DFT results

[DD-PBE0 on HSE06 geometries] α-quartz SiO2 (P3221), interstitial F next to interstitial H, charge +1, spin 1/2, about C1 symmetry, nucleus: Si with 4 O at 1.60 to 1.63 Å, 3.06 Å from the atom with the most spin (remark: HSE06, which gave the structure, may spread the hole too far; the isotropic part lacks core polarization): isotropic part of the ²⁹Si hyperfine tensor = 1.40 MHz, ²⁹Si dipolar hyperfine coupling T (A∥ = a_iso + 2T) = -0.62 MHz